DFT results

With r2SCAN, we obtain for Rb<sub>2</sub>MgMnF<sub>6</sub> in #225 a cell parameter a of 8.283 Å. Calculations on the (101) facet of SrGaAlS<sub>4</sub> in #125 (9.2 Å film) with PBEsol yield an E<sub>surf</sub> of 0.73 J/m². Calculations on MgNbOsGa in #216 with r2SCAN yield a hole eff. mass (directional harmonic avg.) of 0.451 m_e. Calculations on a bromine dopant on a sulfur site (3-fold site) in Ag<sub>2</sub>Cr<sub>2</sub>SiS<sub>6</sub> in #12 (1 in 18) with PBEsol (remark: not the ground state) yield an energy of substitution of -0.04 eV. With LDA, we obtain for Ga substituting for Hg in HgZn3Te4 in Pmn21 (1 in 4) (remark: doubtful: it includes the strain energy of another functional's geometry) an energy of substitution of 0.48 eV. With r2SCAN, we obtain for S substituting for N in Ca2PtAuN in P4/mmm (1 in 8) an energy of substitution of -0.33 eV. With r2SCAN+SOC, we obtain for the (10-10) facet of Sc<sub>3</sub>PtGa<sub>5</sub> in #189 (17.2 Å film) an electronic DOS in a window of about ±0.2 eV centered on the Fermi energy of 0.393 states/eV per atom. With PBEsol, we obtain for the (100) facet of Y<sub>2</sub>Sb in #129 (6.6 Å film) an E<sub>surf</sub> of 1.11 J/m². Calculations on the (110) facet of Cd<sub>2</sub>OSe in #36 (7.2 Å film) with HSEsol (remark: doubtful: this k-mesh is coarse for a metal) yield an ionisation energy of 6.48 eV. Calculations on a free-standing 2D crystal of LuH<sub>2</sub>Br with LDA yield a theoretical largest E<sub>g</sub> near the Fermi energy of 1.270 eV and a theoretical energy gap between occupied and unoccupied states of 1.270 eV. Calculations on the (001) facet of La<sub>8</sub>PdSn<sub>2</sub> in #12 (6.4 Å film) with PBEsol yield an electronic DOS in a window of about ±0.2 eV centered on the Fermi energy of 1.269 states/eV per atom. Calculations on TiW<sub>2</sub>Mn in #216 with HSE06 yield an electronic DOS in a window of about ±0.2 eV centered on the Fermi energy of 0.684 states/eV per atom and a mean Fermi speed of 4.540 10⁵ m/s. Calculations on Ge substituting for Al (site 2 of 3) in MoAl5 in P6322 (1 in 30) with LDA (remark: doubtful: it includes the strain energy of another functional's geometry) yield an energy of substitution of 0.46 eV. With r2SCAN+D3(BJ)-ATM, we obtain for a tungsten dopant on a tellurium site in Ba<sub>2</sub>MgTeO<sub>6</sub> in #225 (1 in 4) a theoretical largest E<sub>g</sub> near the Fermi energy of 3.468 eV and a theoretical energy gap between occupied and unoccupied states of 3.468 eV. Calculations on the (110) facet of Ti<sub>2</sub>TaRh<sub>3</sub> in #123 (4.1 Å film) with PBEsol yield a vacuum work function of 4.30 eV. Calculations on a rubidium dopant on a sodium site in NaSeAsS in #9 (1 in 8) with HISS yield a theoretical largest E<sub>g</sub> near the Fermi energy of 1.992 eV and a theoretical energy gap between occupied and unoccupied states of 1.992 eV.